According to r2SCAN meta-GGA, an O atom (bonded to 3 In; 2.82 Å from the defect) at interstitial H (charge -1; as H on metal; nearest metals Ga at 1.7 Å, In at 1.9 Å, In at 2.9 Å, In at 3.2 Å and Ga at 3.6 Å) in amorphous In-Ga oxide (In:Ga = 2:1) (remark: such values missed their lab check; a learned potential made the glass; usually not the lowest form at this charge) has a quadrupole coupling C_Q of ¹⁷O of 5.63 MHz and a field-gradient asymmetry η of 0.35. According to r2SCAN meta-GGA, an O atom (bonded to 1 In and 3 Zn; 2.95 Å from the defect) at interstitial H (charge -1; as a hydroxyl; nearest metals Zn at 2.6 Å, Zn at 2.6 Å, Zn at 2.6 Å, Ga at 2.6 Å and Zn at 2.8 Å) in amorphous In-Ga-Zn-O (In:Ga:Zn = 1:3:6) (remark: such values missed their lab check; a learned potential made the glass; it may ionize in a larger cell; metals trap two of the electrons, and in HSE06 such forms are almost never as stable as charge +1; includes a lasting rearrangement of the glass) has a quadrupole coupling C_Q of ¹⁷O of 2.26 MHz and a field-gradient asymmetry η of 0.55. According to HSE06 on r2SCAN geometries, an O atom (bonded to 3 Ga; 2.63 Å from the defect) at interstitial H (charge -1; as H on metal; nearest metals Ga at 1.6 Å, Ga at 2.1 Å, In at 2.9 Å, Ga at 3.0 Å and Ga at 3.0 Å) in a-InGaO (In:Ga = 1:5) (remark: such values missed their lab check; a learned potential made the glass; usually not the lowest form at this charge) has a quadrupole coupling C_Q of ¹⁷O of 5.77 MHz. According to HSE06 on r2SCAN geometries, an O atom (of a hydroxyl; neighbours Ga at 1.84 Å (which has 4 O), In at 2.13 Å (6 O); H at 1.029 Å; 1.03 Å from the defect) at interstitial H (charge -1; as a hydroxyl; nearest metals Ga at 2.1 Å, Ga at 2.3 Å, In at 2.4 Å, Zn at 2.7 Å and Zn at 3.2 Å) in amorphous In-Ga-Zn-O (In:Ga:Zn = 2:3:1) (remark: such values missed their lab check; a learned potential made the glass; the structure isn't a minimum in HSE06; metals trap two of the electrons, and in HSE06 such forms are almost never as stable as charge +1) has a quadrupole coupling C_Q of ¹⁷O of 6.70 MHz and a field-gradient asymmetry η of 0.30. At the HSE06 on r2SCAN geometries level, an O atom (bonded to 1 In and 3 Zn; 3.04 Å from the defect) at an O vacancy with one H 3.0 Å away (charge -1; as H on metal; the missing O was bonded to 1 In and 3 Zn; the metals nearest to the vacant site are Zn at 1.4 Å, Zn at 1.5 Å, In at 2.1 Å, Zn at 2.5 Å and Zn at 3.2 Å) in amorphous In-Zn oxide (In:Zn = 1:3) (remark: such values missed their lab check; a learned potential made the glass; it may ionize in a larger cell; metals trap two of the electrons, and in HSE06 such forms are almost never as stable as charge +1) shows a quadrupole coupling C_Q of ¹⁷O of 4.46 MHz. According to HSE06 on r2SCAN geometries, an O atom (bonded to 2 In and 1 Zn; 3.83 Å from the defect) at an O vacancy holding one H (charge +1; as H on metal; the missing O was bonded to 3 In; nearest metals In at 2.1 Å, In at 2.2 Å, In at 2.6 Å, Ga at 2.7 Å and Ga at 3.2 Å) in amorphous In-Ga-Zn-O (In:Ga:Zn = 2:1:3) (remark: such values missed their lab check; a learned potential made the glass) has a quadrupole coupling C_Q of ¹⁷O of 4.89 MHz. At the HSE06 on r2SCAN geometries level, an O atom (bonded to 4 In; 2.94 Å from the defect) at interstitial H (charge +1; as a hydroxyl; nearest metals In at 2.5 Å, In at 2.6 Å, In at 2.6 Å, In at 3.0 Å and In at 3.4 Å) in amorphous In2O3 (remark: such values missed their lab check; a learned potential made the glass) shows a quadrupole coupling C_Q of ¹⁷O of -2.20 MHz. At the HSE06 on r2SCAN geometries level, an O atom (of a hydroxyl; neighbours In at 2.16 Å (which has 6 O), In at 2.22 Å (5 O); H at 0.978 Å; 0.98 Å from the defect) at interstitial H (charge -1; as a hydroxyl; nearest metals Zn at 2.5 Å, In at 2.6 Å, In at 2.8 Å, Zn at 2.8 Å and In at 3.5 Å) in a-InZnO (In:Zn = 1:1) (remark: such values missed their lab check; a learned potential made the glass; it may ionize in a larger cell; metals trap two of the electrons, and in HSE06 such forms are almost never as stable as charge +1; includes a lasting rearrangement of the glass) shows a quadrupole coupling C_Q of ¹⁷O of -5.65 MHz and a field-gradient asymmetry η of 0.86. At the HSE06 on r2SCAN geometries level, an O atom (bonded to 1 Ga and 3 Zn; 3.00 Å from the defect) at an O vacancy (charge 0; the missing O was bonded to 2 Ga and 1 Zn; nearest metals Ga at 1.2 Å, Ga at 1.7 Å, Zn at 2.7 Å, Ga at 3.1 Å and Zn at 3.3 Å) in a-GaZnO (Ga:Zn = 1:1) (remark: such values missed their lab check; a learned potential made the glass) shows a quadrupole coupling C_Q of ¹⁷O of 2.93 MHz. According to HSE06 on r2SCAN geometries, an O atom (bonded to 3 In; 3.02 Å from the defect) at an O vacancy holding two H (charge 0; as two H on metals; the missing O was bonded to 2 In, 1 Ga and 1 Zn; nearest metals In at 2.0 Å, Ga at 2.3 Å, Zn at 2.6 Å, In at 2.6 Å and Zn at 3.5 Å) in amorphous InGaZnO4 of low density (4.75 g/cm³) (remark: such values missed their lab check; a learned potential made the glass; includes a lasting rearrangement of the glass) has a quadrupole coupling C_Q of ¹⁷O of 5.71 MHz. According to HSE06 on r2SCAN geometries, an O atom (bonded to 3 In and 1 Zn; 3.03 Å from the defect) at an O vacancy holding two H (charge 0; as two H on metals; the missing O was bonded to 3 In and 1 Zn; nearest metals In at 2.1 Å, In at 2.1 Å, Zn at 2.3 Å, In at 2.5 Å and Zn at 2.9 Å) in amorphous In-Ga-Zn-O (In:Ga:Zn = 3:1:1) (remark: such values missed their lab check; a learned potential made the glass) has a quadrupole coupling C_Q of ¹⁷O of 2.66 MHz. At the r2SCAN with semicore states level, an O atom (bonded to 2 Ga and 1 Zn at 1.83 to 2.00 Å) in a-GaZnO (Ga:Zn = 2:1) (defect-free quenched configuration #5) (remark: such values missed their lab check; a learned potential made the glass) shows a quadrupole coupling C_Q of ¹⁷O of 5.14 MHz. According to r2SCAN with semicore states, an O atom (bonded to 1 In and 3 Zn at 1.93 to 2.18 Å) in a-InZnO (In:Zn = 1:2) (defect-free quenched configuration #5) (remark: such values missed their lab check; a learned potential made the glass) has a quadrupole coupling C_Q of ¹⁷O of -2.84 MHz. According to LAK on r2SCAN geometries, an O atom (bonded to 3 In and 1 Zn; 2.89 Å from the defect) at interstitial H (charge -1; as a hydroxyl; nearest metals In at 2.5 Å, In at 2.6 Å, In at 2.7 Å, In at 2.7 Å and In at 3.0 Å) in amorphous In-Ga-Zn oxide (In:Ga:Zn = 10:1:1) (remark: such values missed their lab check; a learned potential made the glass; it may ionize in a larger cell; metals trap two of the electrons, and in HSE06 such forms are almost never as stable as charge +1; includes a lasting rearrangement of the glass) has a quadrupole coupling C_Q of ¹⁷O of 3.18 MHz. According to LAK on r2SCAN geometries, an O atom (bonded to 2 Ga and 1 Zn at 1.83 to 1.96 Å) in amorphous In-Ga-Zn oxide (In:Ga:Zn = 1:4:1) (defect-free, quenched sample 4) (remark: such values missed their lab check; a learned potential made the glass) has a quadrupole coupling C_Q of ¹⁷O of 3.90 MHz. At the r2SCAN meta-GGA level, an O atom (bonded to 2 Ga and 1 Zn; 3.28 Å from the defect) (the higher in coupling of 2 such) at an O vacancy (charge +2; the missing O was bonded to 3 Ga and 1 Zn; nearest metals Ga at 1.9 Å, Ga at 2.3 Å, Zn at 2.5 Å, Ga at 2.8 Å and Ga at 3.0 Å) in a-GaZnO (Ga:Zn = 5:1) (remark: such values missed their lab check; a learned potential made the glass; includes a lasting rearrangement of the glass) shows a quadrupole coupling C_Q of ¹⁷O of 5.30 MHz and a field-gradient asymmetry η of 0.82. At the r2SCAN with semicore states level, an O atom (bonded to 2 In and 2 Ga at 1.90 to 2.29 Å) in a-InGaO (In:Ga = 1:2) (defect-free quenched configuration #5) (remark: such values missed their lab check; a learned potential made the glass; the sign means little, as η is near 1) shows a quadrupole coupling C_Q of ¹⁷O of 3.18 MHz. At the HSE06 on r2SCAN geometries level, an O atom (bonded to 3 Ga and 1 Zn; 3.00 Å from the defect) at an O vacancy holding one H (charge +1; as H on metal; the missing O was bonded to 1 In and 2 Ga; nearest metals Ga at 1.8 Å, In at 2.3 Å, Zn at 2.8 Å, Zn at 2.8 Å and Zn at 3.1 Å) in amorphous In-Ga-Zn-O (In:Ga:Zn = 1:2:1) (remark: such values missed their lab check; a learned potential made the glass) shows a quadrupole coupling C_Q of ¹⁷O of 3.61 MHz. At the HSE06 on r2SCAN geometries level, an O atom (bonded to 3 In and 1 Zn; 3.16 Å from the defect) at an O vacancy holding two H (charge 0; as two H on metals; the missing O was bonded to 1 In and 2 Zn; nearest metals Zn at 2.0 Å, In at 2.1 Å, Zn at 2.3 Å, In at 3.4 Å and In at 3.4 Å) in a-InZnO (In:Zn = 2:1) (remark: such values missed their lab check; a learned potential made the glass) shows a quadrupole coupling C_Q of ¹⁷O of 3.21 MHz. At the r2SCAN meta-GGA level, an O atom (bonded to 3 Ga; 2.37 Å from the defect) at an O vacancy holding one H (charge -1; as H on metal; the missing O was bonded to 3 Ga; nearest metals Ga at 1.5 Å, Ga at 1.7 Å, Ga at 2.0 Å, Ga at 3.1 Å and Ga at 3.3 Å) in amorphous Ga2O3 (remark: such values missed their lab check; a learned potential made the glass; metals trap two of the electrons) shows a quadrupole coupling C_Q of ¹⁷O of 5.78 MHz and a field-gradient asymmetry η of 0.18. According to LAK on r2SCAN geometries, an O atom (bonded to 3 Ga; 2.67 Å from the defect) at interstitial H (charge -1; as H on metal; nearest metals Zn at 1.6 Å, Ga at 1.7 Å, Ga at 3.1 Å, Zn at 3.2 Å and Zn at 3.4 Å) in a-GaZnO (Ga:Zn = 1:5) (remark: such values missed their lab check; a learned potential made the glass; usually not the lowest form at this charge) has a quadrupole coupling C_Q of ¹⁷O of 4.77 MHz. According to r2SCAN meta-GGA, an O atom (bonded to 2 Ga and 1 Zn; 2.78 Å from the defect) (the higher in coupling of 2 such) at interstitial H (charge +1; as a hydroxyl; nearest metals Ga at 2.3 Å, Ga at 2.4 Å, Zn at 2.5 Å, Zn at 2.9 Å and Ga at 3.1 Å) in amorphous In-Ga-Zn-O (In:Ga:Zn = 1:3:2) (remark: such values missed their lab check; a learned potential made the glass; includes a lasting rearrangement of the glass) has a quadrupole coupling C_Q of ¹⁷O of 5.97 MHz and a field-gradient asymmetry η of 0.40. According to r2SCAN meta-GGA, an O atom (bonded to 1 In, 1 Ga and 2 Zn; 2.89 Å from the defect) at an O vacancy (charge +2; the missing O was bonded to 1 In, 2 Ga and 1 Zn; nearest metals Zn at 2.2 Å, Ga at 2.3 Å, Ga at 2.4 Å, In at 2.5 Å and Zn at 3.4 Å) in amorphous In-Ga-Zn-O (In:Ga:Zn = 3:1:2) (remark: such values missed their lab check; a learned potential made the glass) has a quadrupole coupling C_Q of ¹⁷O of -2.88 MHz and a field-gradient asymmetry η of 0.47. According to LAK on r2SCAN geometries, an O atom (bonded to 2 In and 2 Zn at 1.97 to 2.33 Å) in a-InZnO (In:Zn = 1:5) (defect-free quenched configuration #6) (remark: such values missed their lab check; a learned potential made the glass) has a quadrupole coupling C_Q of ¹⁷O of 1.58 MHz.